DFT results

## electron-induced loss of a singly charged hydrogen cation from gas-phase SiHF2I leaving neutral SiF2I and 2 free electrons
PBE0-D3(BJ)//ωB97X-D3(BJ) results
remark: not checked against measurements
thermochemical threshold energy at 0 K: 17.38 eV

## the gas-phase dissociative ionization e⁻ + Sn(NEtMe) → Sn + NEtMe⁺ (rearranged) + 2 e⁻
ωB97M-V//ωB97X-D3(BJ) results
remark: not checked against measurements; an atom's spin-orbit lowering may be too small
thermochemical threshold energy at 0 K: 7.62 eV

## gas-phase ion-pair formation e⁻ + TaCl4(OMe) → TaCl4⁻ + OCH3⁺ (rearranged) + e⁻
ωB97M-V//ωB97X-D3(BJ) results
remark: not checked against measurements; far from the other functionals; a ground state's spin is unsure
thermochemical threshold energy at 0 K: 9.19 eV

## gas-phase ion-pair formation e⁻ + AlBr3(OMe2) → AlBr2(OMe2)⁺ + Br⁻ + e⁻
CCSD(T)//ωB97X-D3(BJ) results
remark: not checked against measurements
thermochemical threshold energy at 0 K: 7.09 eV

## electron-induced cleavage of a free SeO(OH) molecule into neutral SeO, the OH⁺ fragment ion and 2 outgoing electrons
CCSD(T)//ωB97X-D3(BJ) results
remark: not checked against measurements
thermochemical threshold energy at 0 K: 15.51 eV

## gas-phase DEA channel MgH(CH=CH2) + e⁻ → C2H3⁻ + MgH
B2GP-PLYP-D3(BJ)//ωB97X-D3(BJ) results
remark: not checked against measurements
thermochemical threshold energy at 0 K: 2.45 eV

## the gas-phase dissociative electron attachment e⁻ + Cu(NMe2) → Cu⁻ + NMe2
r2SCAN-D4//ωB97X-D3(BJ) results
remark: not checked against measurements
thermochemical threshold energy at 0 K: 0.65 eV

## I atom elimination from SnFI3 upon gas-phase electron capture to leave the SnFI2⁻ anion
r2SCAN-D4//ωB97X-D3(BJ) results
remark: not checked against measurements
thermochemical threshold energy at 0 K: -1.58 eV

## gas-phase dissociative electron attachment e⁻ + IrMeF3 → IrF3⁻ + CH3
ωB97M-V//ωB97X-D3(BJ) results
remark: not checked against measurements; a ground state's spin is unsure
thermochemical threshold energy at 0 K: -0.85 eV

## reaction IrClBr(g) + e⁻ → IrBr⁺(g) + Cl(g) + 2e⁻
B2GP-PLYP-D3(BJ)//ωB97X-D3(BJ) results
remark: not checked against measurements
thermochemical threshold energy at 0 K: 12.71 eV

## gas-phase dissociative electron attachment e⁻ + GaMe(OAc) → Ga(OAc) + CH3⁻
r2SCAN-D4//ωB97X-D3(BJ) results
remark: not checked against measurements
thermochemical threshold energy at 0 K: 1.23 eV

## gas-phase ion-pair formation e⁻ + PGMEA → CH3CHOC(O)CH3⁺ + CH2OMe⁻ (rearranged) + e⁻, parent molecule: 1-methoxy-2-propyl acetate
PBE0-D3(BJ)//ωB97X-D3(BJ) results
remark: not checked against measurements
thermochemical threshold energy at 0 K: 8.41 eV

## the gas-phase dissociative ionization e⁻ + TiMeCl3 → TiCl3 + CH3⁺ + 2 e⁻
PBE0-D3(BJ)//ωB97X-D3(BJ) results
remark: not checked against measurements
thermochemical threshold energy at 0 K: 12.16 eV

## gas-phase dissociative ionization e⁻ + RhCp(C2H4) → Rh(C2H4)⁺ + Cp + 2 e⁻
PBE0-D3(BJ)//ωB97X-D3(BJ) results
remark: not checked against measurements
thermochemical threshold energy at 0 K: 10.23 eV

## the gas-phase dissociative ionization e⁻ + Ni(OAc)2 → Ni(OAc) + OAc⁺ (rearranged) + 2 e⁻
PBE0-D3(BJ)//ωB97X-D3(BJ) results
remark: not checked against measurements; a ground state's spin is unsure
thermochemical threshold energy at 0 K: 11.96 eV

## ionizing electron–Sc(NH2)2 collision in the gas phase that yields the Sc(NH2) cation, a neutral NH2 fragment and 2 free electrons
ωB97M-V//ωB97X-D3(BJ) results
remark: not checked against measurements; unsure, as CCSD(T) disagrees
thermochemical threshold energy at 0 K: 9.85 eV

## reaction MoH3(g) + e⁻ → MoH2⁺(g, rearranged) + H⁻(g) + e⁻
ωB97M-V//ωB97X-D3(BJ) results
remark: not checked against measurements
thermochemical threshold energy at 0 K: 8.69 eV

## gas-phase ion-pair formation e⁻ + ReO2(OMe) → ReO(OMe)⁺ + O⁻ + e⁻
CCSD(T)//ωB97X-D3(BJ) results
remark: not checked against measurements; some of this molecule's thresholds have a large triples correction
thermochemical threshold energy at 0 K: 13.62 eV

## electron-induced loss of a singly charged iodine cation from gas-phase SiHClI leaving neutral SiHCl and 2 free electrons
r2SCAN-D4//ωB97X-D3(BJ) results
remark: not checked against measurements
thermochemical threshold energy at 0 K: 12.63 eV

## gas-phase dissociative electron attachment e⁻ + InH(NEt2) → In(NEt2) + H⁻
CCSD(T)//ωB97X-D3(BJ) results
remark: not checked against measurements
thermochemical threshold energy at 0 K: 0.27 eV

## gas-phase dissociative ionization e⁻ + AlMe2(Me-amd) → AlMe(Me-amd) + CH3⁺ + 2 e⁻, Me-amd: N,N'-dimethylacetamidinato
PBE0-D3(BJ)//ωB97X-D3(BJ) results
remark: not checked against measurements
thermochemical threshold energy at 0 K: 13.49 eV

## F atom elimination from FeF2 upon gas-phase electron capture to leave the FeF⁻ anion
B2GP-PLYP-D3(BJ)//ωB97X-D3(BJ) results
remark: not checked against measurements
thermochemical threshold energy at 0 K: 4.37 eV

## production of NiPr2⁻ plus SiCl3 by dissociative attachment of a free electron to vapor-phase SiCl3(NiPr2)
B2GP-PLYP-D3(BJ)//ωB97X-D3(BJ) results
remark: not checked against measurements
thermochemical threshold energy at 0 K: 3.39 eV

## the gas-phase dissociative electron attachment e⁻ + Zn(OH)(acac) → Zn(OH) + acac⁻, acac: acetylacetonato
PBE0-D3(BJ)//ωB97X-D3(BJ) results
remark: not checked against measurements
thermochemical threshold energy at 0 K: 1.31 eV